Computed values

r2SCAN+rVV10 predicts that the reaction Ru(tmm)(CO)3 → Ru(tmm)(CO)2* + CO* (Ru(tmm)(CO)3 = tricarbonyl(trimethylenemethane)ruthenium) at a full inhibitor layer of octylphosphonic acid (bound by OctPO3H2 → PC8H18O3* + ½ H2; 5.0 per nm²) on bare (100) face of TiN (surface cell area 1.78 nm²) (remark: not checked against measurements; from a constrained structure, not a true saddle) has an energy of the transition state with respect to the separated reactants of 4.64 eV, a barrier height measured from the adsorbed state of 5.14 eV and a shift of the transition-state energy by the inhibitor, inhibited less uninhibited surface, each at its best site of 5.41 eV.
transition-state theory on rev-vdW-DF2//r2SCAN+rVV10 gives RuO4 adsorbed on aminated monoclinic HfO2(001), with 3.8 bridging NH2 and 3.8 bridging OH per nm² (1.06 nm² cell) (remark: not checked against measurements; includes a rearrangement of the surface; the slab has a lower form) an Arrhenius activation energy of molecular desorption at 250 °C of 0.57 eV, a lg(k$_{des}$/s⁻¹), molecular desorption, T = 150 °C of 10.4, a lg(k$_{des}$/s⁻¹), molecular desorption, T = 250 °C of 11.7 and a lg(k$_{des}$/s⁻¹), molecular desorption, T = 350 °C of 12.6.
transition-state theory on r2SCAN+rVV10 predicts that tetrakis(ethylmethylamido)hafnium adsorbed on a full inhibitor layer of aniline (bound by aniline → C6H6N* + ½ H2; 2.7 per nm²) on clean W(110) (supercell area 1.48 nm², p$_{gas}$ = 10 Pa) (remark: not checked against measurements; with estimated vibrations) has a log10 θ$_{mol}$,eq (fractional, non-reactive) at 250 °C of -7.5.